Task: estimate the an optimally tuned hybrid (PBE-based) result for As4NbO20Ta3 in P4.
Answer: tuned share of exact exchange at short range 24.6 % and spread of the Wannier function that it's tuned on 1.12 Å²

Q: What does an optimally tuned hybrid (PBE-based) give for Na2O7W2 in Cmce?
A: The tuned share of exact exchange at short range is 28.3 % and the spread of the Wannier function that it's tuned on is 1.05 Å².

Task: estimate the an optimally tuned hybrid (PBE-based) result for O19V7Y in P63mc.
Answer: tuned share of exact exchange at short range 22.6 % and spread of the Wannier function that it's tuned on 1.08 Å²

Task: estimate the an optimally tuned hybrid (PBE-based) result for BaAu2GeSe4 in I222.
Answer: tuned share of exact exchange at short range 30.4 % and spread of the Wannier function that it's tuned on 2.55 Å²